Simulation summary

- orthorhombic TiSi2 (space group Fddd), Cd interstitial: PBEsol on r²SCAN geometries (remark: not checked against measurements; it pushes an atom of Si off its site) heat of solution of Cd from bulk cadmium 4.50 eV